Ba4CuO5 (I4/m) by MACE-MPA-0 (machine-learned potential) -> cell volume per atom 19.4 A^3/atom
Sc3Co2Al4 (P-6), no spin by MS0 -> cell volume per atom 16.4 A^3/atom
Cs3RbK2BiAs (P3m1) by MACE-MPA-0 (machine-learned potential) -> cell volume per atom 49.0 A^3/atom
In$_3$Fe$_2$ (P-3m1, no. 164) by LDA -> cell volume per atom 17.5 A^3/atom
Al$_2$In$_4$SbAs$_5$ (P3m1, no. 156) by r²SCAN -> cell volume per atom 27.6 A^3/atom
Ca2Rh (I4/mmm) by HISS -> cell volume per atom 27.4 A^3/atom
Zn$_3$BeSe$_4$ (I-42m, no. 121) by r²SCAN -> cell volume per atom 21.1 A^3/atom
Nb2W2CN2 (Imm2) by GGA-PBEsol -> cell volume per atom 11.4 A^3/atom